DFT results

According to LAK on r2SCAN geometries, an O atom (bonded to 1 Ga and 3 Zn; 3.91 Å from the defect) at interstitial H (charge +1; as a hydroxyl; nearest metals Zn at 2.3 Å, Zn at 2.5 Å, Zn at 2.5 Å, In at 2.6 Å and Ga at 2.7 Å) in amorphous In-Ga-Zn oxide (In:Ga:Zn = 1:1:4) (remark: such values missed their lab check; a learned potential made the glass) has a ¹⁷O NMR quadrupolar coupling parameter C_Q of -2.68 MHz.
At the r²SCAN level, an O atom (bonded to 2 In, 1 Ga and 1 Zn; 3.04 Å from the defect) at interstitial H (charge -1; as H on metal; nearest metals Zn at 1.8 Å, In at 1.9 Å, Zn at 3.0 Å, Zn at 3.1 Å and In at 3.2 Å) in a-In–Ga–Zn–O with cation ratio In:Ga:Zn = 4:2:3 (remark: such values missed their lab check; a learned potential made the glass; usually not the lowest form at this charge) shows a ¹⁷O NMR quadrupolar coupling parameter C_Q of 2.60 MHz and a η$_{Q}$ of 0.86.
At the r²SCAN level, an O atom (bonded to 3 Ga at 1.86 to 1.92 Å) (the highest in coupling of 3 such) in a-GaZnO (Ga:Zn = 5:1) (defect-free, quenched sample 2) (remark: such values missed their lab check; a learned potential made the glass) shows a ¹⁷O NMR quadrupolar coupling parameter C_Q of 6.16 MHz and a η$_{Q}$ of 0.44.
According to LAK on r2SCAN geometries, an O atom (bonded to 1 In, 1 Ga and 1 Zn; 3.14 Å from the defect) at interstitial H (charge -1; as H on metal; nearest metals In at 1.9 Å, In at 2.0 Å, Zn at 3.3 Å, Zn at 3.3 Å and Ga at 3.3 Å) in amorphous InGaZnO$_{4}$ (a-InGaZnO$_{4}$) (remark: such values missed their lab check; a learned potential made the glass; usually not the lowest form at this charge) has a ¹⁷O NMR quadrupolar coupling parameter C_Q of 4.32 MHz.
According to r2SCAN with semicore states, an O atom (bonded to 3 In and 1 Zn at 2.08 to 2.23 Å) in a-In–Ga–Zn–O with cation ratio In:Ga:Zn = 5:1:3 (defect-free, quenched sample 1) (remark: such values missed their lab check; a learned potential made the glass) has a ¹⁷O NMR quadrupolar coupling parameter C_Q of -3.67 MHz.
According to HSE06 on r2SCAN geometries, an O atom (bonded to 2 In and 1 Ga; 3.23 Å from the defect) at interstitial H (charge +1; as a hydroxyl; nearest metals Ga at 2.4 Å, In at 2.7 Å, In at 2.8 Å, Ga at 3.1 Å and Ga at 3.3 Å) in a-InGaO (In:Ga = 1:1) (remark: such values missed their lab check; a learned potential made the glass) has a ¹⁷O NMR quadrupolar coupling parameter C_Q of 5.43 MHz.
According to LAK on r2SCAN geometries, an O atom (of a hydroxyl; neighbours In at 2.10 Å (which has 5 O), In at 2.23 Å (5 O), In at 2.30 Å (5 O); H at 0.974 Å; 0.97 Å from the defect) at interstitial H (charge -1; as a hydroxyl; nearest metals In at 2.4 Å, In at 2.7 Å, In at 2.7 Å, In at 2.7 Å and In at 2.8 Å) in a-InZnO (In:Zn = 5:1) (remark: such values missed their lab check; a learned potential made the glass; it may ionize in a larger cell; metals trap two of the electrons, and in HSE06 such forms are almost never as stable as charge +1) has a ¹⁷O NMR quadrupolar coupling parameter C_Q of -6.59 MHz and a η$_{Q}$ of 0.51.
According to LAK on r2SCAN geometries, an O atom (bonded to 4 Zn; 3.17 Å from the defect) at an O vacancy (charge 0; the missing O was bonded to 1 Ga and 2 Zn; nearest metals Ga at 1.6 Å, Zn at 1.7 Å, Zn at 2.4 Å, Zn at 2.8 Å and Zn at 2.8 Å) in a-GaZnO (Ga:Zn = 1:5) (remark: such values missed their lab check; a learned potential made the glass) has a ¹⁷O NMR quadrupolar coupling parameter C_Q of -2.46 MHz.